Substitutional tantalum on the silicon site (Ta_Si) in zinc-blende Si0.5Ge0.5 (an ordered alloy, charge -1, spin 1, about Td symmetry, nucleus: Ta with 4 Ge at 2.52 Å, part of the defect and with the most spin) was studied in r²SCAN on HSE06 geometries (remark: transition-metal guests' couplings missed their lab check; the orbital term is left out, and may be large; the isotropic part lacks core polarization; in a test radical the isotropic part was over 25% off the all-electron value), where its axial ¹⁸¹Ta hyperfine coupling b (A∥ = a + 2b) equals 0.00 MHz.

Substitutional tantalum on the aluminum site (Ta_Al) in AlN (aluminum nitride) (charge 0, spin 1, about C3v symmetry, nucleus: Ta with 5 N at 2.04 to 2.65 Å, part of the defect and with the most spin) was studied in PBEsol on HSE06 geometries (remark: transition-metal guests' couplings missed their lab check; the orbital term is left out, and may be large; the isotropic part lacks core polarization), where its axial ¹⁸¹Ta hyperfine coupling b (A∥ = a + 2b) equals 24.6 MHz.